Computed values

At the GGA-PBE level, MoSi2Ti [No. 47] shows a D(E) averaged from about 0.2 eV below to about 0.2 eV above EF of 0.566 states/eV per atom and an average vF of 4.778 10⁵ m/s.

At the GGA-PBE level, AgCuAl [I4mm] shows a D(E) averaged from about 0.2 eV below to about 0.2 eV above EF of 0.228 states/eV per atom and an average vF of 11.07 10⁵ m/s.

According to LDA, AsBaPPd2 [No. 123] (remark: doubtful) has a D(E) averaged from about 0.2 eV below to about 0.2 eV above EF of 0.432 states/eV per atom.

At the LDA (VWN) level, MoSe4Ta [No. 10] (at 0.5 GPa) shows a D(E) averaged from about 0.2 eV below to about 0.2 eV above EF of 0.534 states/eV per atom.

At the GGA-PBE level, MnS3Sr [No. 186] (remark: doubtful) shows a D(E) averaged from about 0.2 eV below to about 0.2 eV above EF of 0.183 states/eV per atom and a DOS spin polarization near EF of -32.50 %.

According to SCAN, AlGaSb2 [No. 12] (-2% biaxial strain in the (001) plane) (remark: doubtful: the k-mesh, or the interpolation on it, may be too coarse) has a D(E) averaged from about 0.2 eV below to about 0.2 eV above EF of 0.342 states/eV per atom and an average vF of 10.02 10⁵ m/s.

At the LDA level, alpha-Al shows a D(E) averaged from about 0.2 eV below to about 0.2 eV above EF of 0.392 states/eV per atom and an average vF of 15.12 10⁵ m/s.

According to GGA-PBE, rock-salt NTi has a D(E) averaged from about 0.2 eV below to about 0.2 eV above EF of 0.426 states/eV per atom, an average vF of 7.008 10⁵ m/s, a Hill shear modulus of 186.0 GPa, a modulus of elasticity (Hill average) of 456.7 GPa, a c11 of 581.6 GPa and a c12 of 128.6 GPa. Measurements on it find a shear modulus of 192 GPa (cubic), a Young's modulus of 450 GPa (298 K), a C11 of 625 GPa (cubic) and a C12 of 165 GPa (cubic).

At the GGA-PBEsol level, FeNiRuSi6 [No. 44] shows a D(E) averaged from about 0.2 eV below to about 0.2 eV above EF of 0.343 states/eV per atom.

At the GGA-PBEsol level, CuSb2Si [No. 123] (at 6 GPa) shows a D(E) averaged from about 0.2 eV below to about 0.2 eV above EF of 0.479 states/eV per atom.

At the GGA-PBEsol level, an isolated sheet of GaLiTe2 (on the lattice of InGaTe2) shows a D(E) averaged from about 0.2 eV below to about 0.2 eV above EF of 0.806 states/eV per atom.

At the LDA level, S2Se2TaW [No. 187] (+1.6% uniaxial strain along [11-20]) shows a D(E) averaged from about 0.2 eV below to about 0.2 eV above EF of 0.445 states/eV per atom.

According to GGA-PBEsol, Co2Fe5MnNi2 [No. 123] (-2% uniaxial strain along [100]) has a D(E) averaged from about 0.2 eV below to about 0.2 eV above EF of 1.236 states/eV per atom, a DOS spin polarization near EF of -42.53 %, a largest atomic spin magnetic moment of 2.672 μB, a strain energy per atom of 0.398 meV/atom and a σ (uniaxial, tension positive) of -0.332 GPa.

According to GGA-PBEsol, C3Nb2W2 [No. 139] has a D(E) averaged from about 0.2 eV below to about 0.2 eV above EF of 0.504 states/eV per atom.

At the GGA-PBE level, GeReSe4 [No. 156] (at 0.5 GPa) shows a D(E) averaged from about 0.2 eV below to about 0.2 eV above EF of 0.603 states/eV per atom, a DOS spin polarization near EF of 62.40 % and a largest atomic spin magnetic moment of 0.795 μB.

According to GGA-PBE, PdNiSi2 [P21/m] (+0.75% biaxial strain in the (001) plane) has a D(E) averaged from about 0.2 eV below to about 0.2 eV above EF of 0.325 states/eV per atom, a strain energy per atom of 1.074 meV/atom and a half-trace of the in-plane stress tensor (compression negative) of 1.717 GPa.

At the GGA-PBE level, rock-salt CZr [No. 225] shows a D(E) averaged from about 0.2 eV below to about 0.2 eV above EF of 0.154 states/eV per atom and an average vF of 5.605 10⁵ m/s.

At the LDA level, CoLa2P2Se [No. 187] shows a D(E) averaged from about 0.2 eV below to about 0.2 eV above EF of 1.015 states/eV per atom, a DOS spin polarization near EF of -97.64 % and a largest atomic spin magnetic moment of 2.186 μB.

At the r²SCAN level, Au2InLu [No. 225] (+3% biaxial strain in the (001) plane) shows a D(E) averaged from about 0.2 eV below to about 0.2 eV above EF of 0.374 states/eV per atom, an average vF of 9.052 10⁵ m/s, a strain energy per atom of 6.483 meV/atom and a half-trace of the in-plane stress tensor (compression negative) of 2.084 GPa.

At the GGA-PBEsol level, CuO4Y2 [No. 139] (on the lattice of Pr2CuO4) (remark: doubtful) shows a D(E) averaged from about 0.2 eV below to about 0.2 eV above EF of 0.104 states/eV per atom.

At the GGA-PBEsol level, Ga2MnO6Pb [No. 187] shows a D(E) averaged from about 0.2 eV below to about 0.2 eV above EF of 0.152 states/eV per atom, a DOS spin polarization near EF of -0.03 % and a largest atomic spin magnetic moment of 3.523 μB.

At the GGA-PBE level, BaCuGaP2 [No. 119] (+0.5% uniaxial strain along [100]) (remark: doubtful) shows a D(E) averaged from about 0.2 eV below to about 0.2 eV above EF of 0.104 states/eV per atom.

According to GGA-PBEsol, Al3TaTi2 [No. 47] (+3% biaxial strain in the (100) plane, other dimensions held) has a D(E) averaged from about 0.2 eV below to about 0.2 eV above EF of 0.703 states/eV per atom, a strain energy per atom of 26.29 meV/atom and a half-trace of the in-plane stress tensor (compression negative) of 8.449 GPa.

At the GGA-PBE level, an isolated sheet of S4Se2Ti2V shows a D(E) averaged from about 0.2 eV below to about 0.2 eV above EF of 0.489 states/eV per atom, a DOS spin polarization near EF of 66.34 % and a largest atomic spin magnetic moment of 1.012 μB.